Calculations on TiZrHfS3Se3 in Cm with HSE06+D3 yield a ΔH_mix relative to HfZr2S3Se3 (Cm) and HfTi2S3Se3 (Cm) of 8.108 meV/atom.